First-principles data

Q: What does HSE06 (partly with r2SCAN force constants) + T-matrix and Boltzmann transport give for substitutional Ge on the Be site (GeBe) in wurtzite beryllium monoxide (No. 186) (charge +2, no free-carrier scattering, 1e20 defects/cm³, averaged over directions) (remark: the same calculation in r2SCAN missed its lab check on dopants that give free carriers)?
A: The lattice thermal conductivity at 300 K (with only the defect's mass change) is 198 W/(m K).

Q: What does harmonic transition-state theory on RPBE//rev-vdW-DF2 give for the reaction Cu(CF3C(O)CC(CF3)O)(hfac)* → Cu(hfac)* + CF3C(O)CC(CF3)O* on Al-terminated θ-CuAl2(001) (hfac: hexafluoroacetylacetonate) (remark: the saddle has no imaginary mode on a rigid slab; the surface itself rearranges; further bonds break past the saddle)?
A: The log10 of the forward rate constant in s⁻¹ (200 °C) is 9.5, the log10 of the forward rate constant in s⁻¹ (300 °C) is 10.2, the log10 of the forward rate constant in s⁻¹ (400 °C) is 10.6 and the log10 of the backward rate constant in s⁻¹ (300 °C, per site at unit coverages) is 0.0.